| formula | symmetry | case | theory | remark | result |
|---|---|---|---|---|---|
| Ti8Al2C3N3 | P-3m1 | - | mBEEF | - | density of states within about 0.4 eV of the Fermi energy 0.311 states/eV per atom |
| W2TiMoSe8 | Pmm2 | Se_i⁰ center, 24-atom cell | r²SCAN | doubtful: the cells may differ in a second way, such as a distortion that only some of them made, so their differences needn't come from the stated change | density of states within about 0.4 eV of the Fermi energy 0.332 states/eV per atom |
| Sc3Cu2Al7 | C2/m | neutral Al vacancy (6-fold site), 36-atom cell | LDA | - | density of states within about 0.4 eV of the Fermi energy 0.502 states/eV per atom |
| Zr2Al3 | Fdd2 | - | r2SCAN+rVV10 | - | density of states within about 0.4 eV of the Fermi energy 0.528 states/eV per atom |
| MnNiN2 | I-42d | Mg_Ni center, 1 in 8 | r²SCAN | - | density of states within about 0.4 eV of the Fermi energy 0.667 states/eV per atom |
| Zr3Pt2PdZn3 | P31m | Al_Zn center, 1 in 9 | r²SCAN | - | density of states within about 0.4 eV of the Fermi energy 0.581 states/eV per atom |
| Ru3Co3Ge2Si4 | Amm2 | v_Co⁰ center (site 2 of 3), 36-atom cell | r²SCAN | - | density of states within about 0.4 eV of the Fermi energy 0.314 states/eV per atom; spin polarization near the Fermi level 31.15 %; total spin moment per cell 5.658 Bohr magnetons; highest spin moment of any atom 1.119 Bohr magnetons |
| BaTeSe | Imm2 | Se_Te⁰ center (4-fold site), 36-atom cell | HSE06 | - | density of states within about 0.4 eV of the Fermi energy 0.148 states/eV per atom |
| Rh3Sn4 | R-3m | Cu_Rh center (next to 2 Rh and 6 Sn), 1 in 12 | r²SCAN | - | density of states within about 0.4 eV of the Fermi energy 0.396 states/eV per atom |
| Y2Zn5Si | P21/m | O_i⁰ center, 32-atom cell | N12 | - | density of states within about 0.4 eV of the Fermi energy 0.362 states/eV per atom |
| Ag5InSn | P4/mmm | - | r²SCAN | - | density of states within about 0.4 eV of the Fermi energy 0.361 states/eV per atom |
| Sr3Zn2Sn2 | C2/m | Y_Sr center (12-fold site), 1 in 15 | PBEsol | - | density of states within about 0.4 eV of the Fermi energy 0.512 states/eV per atom |
| Ca3LaAl8 | R3m | - | vdW-DF-cx | - | density of states within about 0.4 eV of the Fermi energy 0.533 states/eV per atom |
| Ba3MgO | Pm-3m | N substituting for O, 1 in 8 | r2SCAN+SOC | - | density of states within about 0.4 eV of the Fermi energy 0.860 states/eV per atom |
| L12 TiCo3 | Pm-3m | - | OFR2 | - | density of states within about 0.4 eV of the Fermi energy 1.046 states/eV per atom; spin polarization near the Fermi level -54.92 %; highest spin moment of any atom 1.064 Bohr magnetons |
| TiAu4 | I4/m | Hf_Au center, 4.17% Hf | r²SCAN | - | density of states within about 0.4 eV of the Fermi energy 0.623 states/eV per atom |
| Ta3Pd2 | I4/mmm | Au_Pd center, 5.56% Au | HSE06 | - | density of states within about 0.4 eV of the Fermi energy 0.533 states/eV per atom |
| CaAgAl6 | P4/mmm | neutral Al vacancy (4-fold site), 32-atom cell | r2SCAN+rVV10 | - | density of states within about 0.4 eV of the Fermi energy 0.262 states/eV per atom |
| Cr2AgS4 | I41/amd | Hg_Ag center, 1 in 4 | HSE06 | - | density of states within about 0.4 eV of the Fermi energy 0.247 states/eV per atom; spin polarization near the Fermi level 51.00 %; total spin moment per cell 21.43 Bohr magnetons; highest spin moment of any atom 2.917 Bohr magnetons |
| La3Co3Sb | P63/m | Ge substituting for Sb, 1 in 4 | PBEsol | - | density of states within about 0.4 eV of the Fermi energy 1.243 states/eV per atom; spin polarization near the Fermi level -40.30 %; total spin moment per cell 8.343 Bohr magnetons; highest spin moment of any atom 1.027 Bohr magnetons |
| Pt2Al3 | P-3m1 | Zn substituting for Al (11-fold site), 1 in 27 | r2SCAN+rVV10 | - | density of states within about 0.4 eV of the Fermi energy 0.186 states/eV per atom |
| L10 VIr | - | Cu_Ir center, 1 in 16 | r²SCAN | - | density of states within about 0.4 eV of the Fermi energy 0.934 states/eV per atom |
| La2PdZn | P21/m | - | HISS | - | density of states within about 0.4 eV of the Fermi energy 0.700 states/eV per atom |
| ZnIn5Te8 | C2 | v_In⁰ center (site 1 of 4), 28-atom cell | LDA | - | density of states within about 0.4 eV of the Fermi energy 0.286 states/eV per atom |